Crystal; Case; Method; Remark; Core-level Ga 2p binding-energy shift (relative to its element's mean in the defect-free film) [eV]
a-InGaZnO4 (cooling rate 270 K/ps); "Ga atom (neighbours O at 1.80, 1.88 and 1.89 Å; H at 1.61 Å; nearest metal Zn at 2.88 Å; 1.61 Å from the defect) at an O vacancy holding one H (charge +1; as H on metal; the missing O was bonded to 1 In and 2 Ga; nearest metals Ga at 1.8 Å, Ga at 2.0 Å, In at 2.5 Å, In at 3.2 Å and Zn at 3.2 Å)"; r2SCAN ΔSCF; "not checked against measurements; a learned potential made the glass; includes a lasting rearrangement of the glass; without the cell's charged background, about 0.2 eV higher per unit of positive charge"; 0.70